{"compound": "amorphous InGaO_x (In/Ga = 1/2)", "system": "O atom (bonded to 2 In and 2 Ga at 1.87 to 2.41 Å), defect-free, melt-quenched sample 2", "method": "HSE06 on r2SCAN geometries", "remark": "such values missed their lab check; a learned potential made the glass", "C_Q(¹⁷O) [MHz]": -2.49}
{"compound": "amorphous indium gallium zinc oxide with an atomic ratio of In:Ga:Zn = 3:1:1", "system": "O atom (bonded to 4 In; 3.59 Å from the defect) at an O vacancy (charge +2; the missing O was bonded to 2 In and 2 Zn; nearest metals In at 2.2 Å, In at 2.3 Å, Zn at 2.4 Å, Zn at 2.8 Å and Zn at 3.0 Å)", "method": "HSE06 on r2SCAN geometries", "remark": "such values missed their lab check; a learned potential made the glass", "C_Q(¹⁷O) [MHz]": 1.64}
{"compound": "non-crystalline InGaZnO₄ formed by cooling at 270 kelvin per picosecond", "system": "O atom (bonded to 3 In and 1 Ga at 1.90 to 2.46 Å), defect-free, melt-quenched sample 6", "method": "LAK on r2SCAN geometries", "remark": "such values missed their lab check; a learned potential made the glass", "C_Q(¹⁷O) [MHz]": 2.11}
{"compound": "amorphous In-Zn oxide (In:Zn = 1:2)", "system": "O atom (bonded to 2 In and 2 Zn at 1.99 to 2.14 Å), defect-free, quenched sample 2", "method": "LAK on r2SCAN geometries", "remark": "such values missed their lab check; a learned potential made the glass; the sign means little, as η is near 1", "C_Q(¹⁷O) [MHz]": -0.98}
{"compound": "amorphous indium gallium zinc oxide with an atomic ratio of In:Ga:Zn = 1:1:4", "system": "O atom (bonded to 1 In and 3 Zn; 3.19 Å from the defect) at an O vacancy (charge 0; the missing O was bonded to 1 In, 1 Ga and 2 Zn; nearest metals Ga at 1.6 Å, Zn at 1.7 Å, In at 2.4 Å, Zn at 2.6 Å and Zn at 3.3 Å)", "method": "r²SCAN", "remark": "such values missed their lab check; a learned potential made the glass", "C_Q(¹⁷O) [MHz]": 2.92, "quadrupolar asymmetry parameter η_Q": 0.72}
{"compound": "amorphous InGaO_x (In/Ga = 3/1)", "system": "O atom (bonded to 3 In and 1 Ga; 2.93 Å from the defect) at interstitial H (charge -1; as a hydroxyl; nearest metals In at 2.6 Å, Ga at 2.8 Å, Ga at 2.8 Å, In at 2.9 Å and Ga at 3.0 Å)", "method": "HSE06 on r2SCAN geometries", "remark": "such values missed their lab check; a learned potential made the glass; it may ionize in a larger cell; metals trap two of the electrons, and in HSE06 such forms are almost never as stable as charge +1", "C_Q(¹⁷O) [MHz]": 2.28}
{"compound": "amorphous indium gallium zinc oxide with an atomic ratio of In:Ga:Zn = 2:2:1", "system": "O atom (bonded to 2 In, 1 Ga and 1 Zn; 2.66 Å from the defect) at interstitial H (charge -1; as a hydroxyl; nearest metals Ga at 2.4 Å, Zn at 2.6 Å, Zn at 2.6 Å, In at 2.8 Å and Ga at 2.9 Å)", "method": "HSE06 on r2SCAN geometries", "remark": "such values missed their lab check; a learned potential made the glass; it may ionize in a larger cell; metals trap two of the electrons, and in HSE06 such forms are almost never as stable as charge +1", "C_Q(¹⁷O) [MHz]": 1.78}
{"compound": "amorphous indium gallium zinc oxide with an atomic ratio of In:Ga:Zn = 2:1:1", "system": "O atom (bonded to 4 In at 2.17 to 2.32 Å), defect-free, melt-quenched sample 3", "method": "r2SCAN with semicore states", "remark": "such values missed their lab check; a learned potential made the glass", "C_Q(¹⁷O) [MHz]": -2.87}
{"compound": "amorphous indium gallium zinc oxide with an atomic ratio of In:Ga:Zn = 1:2:1", "system": "O atom (bonded to 3 In and 1 Zn at 2.02 to 2.19 Å), defect-free, melt-quenched sample 4", "method": "r²SCAN", "remark": "such values missed their lab check; a learned potential made the glass", "C_Q(¹⁷O) [MHz]": -2.13, "quadrupolar asymmetry parameter η_Q": 0.83}
{"compound": "amorphous InZnO_x (In/Zn = 2/1)", "system": "O atom (bonded to 2 In and 2 Zn at 1.99 to 2.23 Å), defect-free, melt-quenched sample 2", "method": "LAK on r2SCAN geometries", "remark": "such values missed their lab check; a learned potential made the glass", "C_Q(¹⁷O) [MHz]": 1.91}
{"compound": "amorphous indium gallium zinc oxide with an atomic ratio of In:Ga:Zn = 3:2:1", "system": "O atom (bonded to 4 In; 3.26 Å from the defect) at interstitial H (charge -1; as H on metal; nearest metals In at 1.7 Å, Zn at 2.8 Å, In at 3.1 Å, Ga at 3.2 Å and Ga at 3.2 Å)", "method": "LAK on r2SCAN geometries", "remark": "such values missed their lab check; a learned potential made the glass; usually not the lowest form at this charge", "C_Q(¹⁷O) [MHz]": 1.38}
{"compound": "amorphous InZnO_x (In/Zn = 1/5)", "system": "O atom (bonded to 1 In and 3 Zn; 2.93 Å from the defect) at interstitial H (charge -1; as a hydroxyl; nearest metals Zn at 2.3 Å, Zn at 2.4 Å, Zn at 2.4 Å, Zn at 2.5 Å and In at 2.8 Å)", "method": "r²SCAN", "remark": "such values missed their lab check; a learned potential made the glass; it may ionize in a larger cell; metals trap two of the electrons, and in HSE06 such forms are almost never as stable as charge +1", "C_Q(¹⁷O) [MHz]": -1.40, "quadrupolar asymmetry parameter η_Q": 0.76}
{"compound": "amorphous indium gallium zinc oxide with an atomic ratio of In:Ga:Zn = 10:1:1", "system": "O atom (bonded to 2 In and 1 Ga; 2.52 Å from the defect) at interstitial H (charge -1; as H on metal; nearest metals In at 1.9 Å, In at 2.0 Å, Ga at 2.8 Å, Ga at 3.0 Å and In at 3.1 Å)", "method": "r²SCAN", "remark": "such values missed their lab check; a learned potential made the glass; usually not the lowest form at this charge", "C_Q(¹⁷O) [MHz]": 4.97, "quadrupolar asymmetry parameter η_Q": 0.27}
{"compound": "amorphous indium gallium zinc oxide with an atomic ratio of In:Ga:Zn = 3:1:2", "system": "O atom (bonded to 2 In, 1 Ga and 1 Zn; 3.89 Å from the defect) at interstitial H (charge -1; as H on metal; nearest metals Zn at 1.6 Å, In at 2.1 Å, Zn at 2.6 Å, Zn at 2.7 Å and Zn at 3.1 Å)", "method": "r²SCAN", "remark": "such values missed their lab check; a learned potential made the glass; usually not the lowest form at this charge; the sign means little, as η is near 1", "C_Q(¹⁷O) [MHz]": 2.73, "quadrupolar asymmetry parameter η_Q": 0.92}
{"compound": "amorphous indium gallium zinc oxide with an atomic ratio of In:Ga:Zn = 1:1:2", "system": "O atom (bonded to 2 Ga and 1 Zn; 2.85 Å from the defect) at interstitial H (charge -1; as a hydroxyl; nearest metals Zn at 2.5 Å, Zn at 2.5 Å, Zn at 2.6 Å, Ga at 2.7 Å and In at 2.8 Å)", "method": "r²SCAN", "remark": "such values missed their lab check; a learned potential made the glass; metals trap two of the electrons, and in HSE06 such forms are almost never as stable as charge +1; includes a lasting rearrangement of the glass", "C_Q(¹⁷O) [MHz]": 5.90, "quadrupolar asymmetry parameter η_Q": 0.52}
{"compound": "amorphous indium gallium zinc oxide with an atomic ratio of In:Ga:Zn = 1:3:2", "system": "O atom (bonded to 1 In, 2 Ga and 1 Zn; 2.50 Å from the defect) at an O vacancy (charge 0; the missing O was bonded to 1 In and 3 Ga; nearest metals Ga at 1.4 Å, Ga at 1.5 Å, Ga at 2.4 Å, In at 2.4 Å and Ga at 3.2 Å)", "method": "r²SCAN", "remark": "such values missed their lab check; a learned potential made the glass", "C_Q(¹⁷O) [MHz]": 2.98, "quadrupolar asymmetry parameter η_Q": 0.74}